Simulation summary

compound, space group, functional, remark, mean density of states in a window of roughly ±0.4 eV centred on EF [states/eV per atom]
Ga7AlN5As3, P1, PBEsol, doubtful: it relaxed to a cell whose proportions differ from the given one's by over 8%, 0.113